Simulation summary

formula & symmetry & case & method & remark & result \\
\hline
Mo$_4$Co$_3$Pt$_3$ & P3m1 & - & EAM (force field) & - & Hill-averaged shear modulus G$_H$ 40.90 GPa; Young's modulus (Voigt–Reuss–Hill average) 113.9 GPa; second-order elastic constant C$_{11}$ 246.3 GPa; second-order elastic constant C$_{12}$ 176.9 GPa; second-order elastic constant C$_{13}$ 123.4 GPa; second-order elastic constant C$_{33}$ 256.3 GPa \\
MnCo$_2$Ni$_9$ & P4/mmm & at a pressure of 4 GPa & MACE-MPA-0 (machine-learned potential) & - & Hill-averaged shear modulus G$_H$ 108.8 GPa; Young's modulus (Voigt–Reuss–Hill average) 281.0 GPa; second-order elastic constant C$_{11}$ 321.0 GPa; second-order elastic constant C$_{12}$ 179.5 GPa; second-order elastic constant C$_{13}$ 174.3 GPa; second-order elastic constant C$_{33}$ 318.4 GPa \\
Sr2AuCuP2 & P-6m2 & - & HSE06 hybrid DFT & - & Hill-averaged shear modulus G$_H$ 44.67 GPa; Young's modulus (Voigt–Reuss–Hill average) 110.1 GPa; second-order elastic constant C$_{11}$ 157.1 GPa; second-order elastic constant C$_{12}$ 50.55 GPa; second-order elastic constant C$_{13}$ 31.60 GPa; second-order elastic constant C$_{33}$ 97.02 GPa \\
Lu$_2$ScNbO$_7$ & Cm & - & MACE-MPA-0 (machine-learned potential) & - & Hill-averaged shear modulus G$_H$ 38.28 GPa; Young's modulus (Voigt–Reuss–Hill average) 103.0 GPa; polycrystalline Poisson's ratio ν (Hill average) 0.345; v$_L$ (polycrystal) 5.260 km/s; transverse sound velocity v$_t$ of the polycrystalline aggregate 2.560 km/s; θ$_D$^el 343.4 K \\
Ta$_5$Mn$_3$ & P4/mmm & - & MACE-MPA-0 (machine-learned potential) & - & Hill-averaged shear modulus G$_H$ 98.49 GPa; Young's modulus (Voigt–Reuss–Hill average) 262.3 GPa; second-order elastic constant C$_{11}$ 420.7 GPa; second-order elastic constant C$_{12}$ 210.7 GPa; second-order elastic constant C$_{13}$ 174.2 GPa; second-order elastic constant C$_{33}$ 384.5 GPa \\
CaCuCl$_6$ & R-3 & - & SevenNet-0 (machine-learned potential) & - & Hill-averaged shear modulus G$_H$ 6.31 GPa; Young's modulus (Voigt–Reuss–Hill average) 17.10 GPa; second-order elastic constant C$_{11}$ 20.57 GPa; second-order elastic constant C$_{12}$ 13.87 GPa; second-order elastic constant C$_{13}$ 22.31 GPa; second-order elastic constant C$_{33}$ 50.73 GPa \\
CuCo3Ni2 & Amm2 & - & EAM (force field) & - & Hill-averaged shear modulus G$_H$ 68.57 GPa; Young's modulus (Voigt–Reuss–Hill average) 181.1 GPa; polycrystalline Poisson's ratio ν (Hill average) 0.321; v$_L$ (polycrystal) 5.418 km/s; transverse sound velocity v$_t$ of the polycrystalline aggregate 2.783 km/s; θ$_D$^el 415.0 K \\
wurtzite MgS & P6$_3$mc & - & r2SCAN meta-GGA & - & Hill-averaged shear modulus G$_H$ 21.07 GPa; Young's modulus (Voigt–Reuss–Hill average) 56.69 GPa; second-order elastic constant C$_{11}$ 91.97 GPa; second-order elastic constant C$_{12}$ 50.92 GPa; second-order elastic constant C$_{13}$ 43.50 GPa \\
Ru$_7$IrNi$_2$ & P3m1 & - & PET-OMat-S (machine-learned potential) & - & Hill-averaged shear modulus G$_H$ 140.9 GPa; Young's modulus (Voigt–Reuss–Hill average) 361.2 GPa; second-order elastic constant C$_{11}$ 485.2 GPa; second-order elastic constant C$_{12}$ 177.2 GPa; second-order elastic constant C$_{13}$ 160.9 GPa; second-order elastic constant C$_{33}$ 510.1 GPa \\
VCrCo$_6$ & P-6m2 & - & PET-OMat-S (machine-learned potential) & - & Hill-averaged shear modulus G$_H$ 125.5 GPa; Young's modulus (Voigt–Reuss–Hill average) 307.4 GPa; second-order elastic constant C$_{11}$ 375.1 GPa; second-order elastic constant C$_{12}$ 110.8 GPa; second-order elastic constant C$_{13}$ 77.58 GPa; second-order elastic constant C$_{33}$ 394.7 GPa \\
Sn$_2$TiO$_4$ & P4$_2$/mbc & - & MACE-MPA-0 (machine-learned potential) & doubtful: the cell is unstable against strain in DFT & Hill-averaged shear modulus G$_H$ 12.36 GPa; Young's modulus (Voigt–Reuss–Hill average) 34.65 GPa; second-order elastic constant C$_{11}$ 62.35 GPa; second-order elastic constant C$_{12}$ 62.00 GPa; second-order elastic constant C$_{13}$ 36.59 GPa; second-order elastic constant C$_{33}$ 145.7 GPa \\
GdZn$_2$SiGe & P4/nmm & - & MACE-MPA-0 (machine-learned potential) & - & Hill-averaged shear modulus G$_H$ 31.68 GPa; Young's modulus (Voigt–Reuss–Hill average) 83.80 GPa; largest normal-mode wavenumber at the simulation cell's Brillouin-zone center 325.8 1/cm; energy relative to the P4/mmm ordering 11.59 meV atom⁻¹; polycrystalline Poisson's ratio ν (Hill average) 0.323; v$_L$ (polycrystal) 4.138 km/s \\
Ti3Ag3Co2 & R-3m & - & SevenNet-l3i5 (machine-learned potential) & - & Hill-averaged shear modulus G$_H$ 37.59 GPa; Young's modulus (Voigt–Reuss–Hill average) 103.7 GPa; second-order elastic constant C$_{11}$ 220.0 GPa; second-order elastic constant C$_{12}$ 135.7 GPa; second-order elastic constant C$_{13}$ 88.28 GPa; second-order elastic constant C$_{33}$ 226.1 GPa \\
Sc5Sn4 & C2/m & - & PET-MAD-S 1.6 (machine-learned potential) & - & Hill-averaged shear modulus G$_H$ 43.74 GPa; Young's modulus (Voigt–Reuss–Hill average) 109.0 GPa; polycrystalline Poisson's ratio ν (Hill average) 0.246; v$_L$ (polycrystal) 4.785 km/s; transverse sound velocity v$_t$ of the polycrystalline aggregate 2.778 km/s; θ$_D$^el 323.8 K \\
Ba$_2$SrMgS$_4$ & P2/m & - & PET-MAD-S 1.6+D3(BJ) (machine-learned potential) & - & Hill-averaged shear modulus G$_H$ 29.64 GPa; Young's modulus (Voigt–Reuss–Hill average) 75.08 GPa; polycrystalline Poisson's ratio ν (Hill average) 0.267; v$_L$ (polycrystal) 4.861 km/s; transverse sound velocity v$_t$ of the polycrystalline aggregate 2.742 km/s; θ$_D$^el 302.3 K \\
Nb$_6$PdGa & Pm-3 & - & PET-OMat-S (machine-learned potential) & - & Hill-averaged shear modulus G$_H$ 49.89 GPa; Young's modulus (Voigt–Reuss–Hill average) 135.2 GPa; second-order elastic constant C$_{11}$ 263.0 GPa; second-order elastic constant C$_{12}$ 100.9 GPa; second-order elastic constant C$_{44}$ 35.65 GPa; polycrystalline Poisson's ratio ν (Hill average) 0.355 \\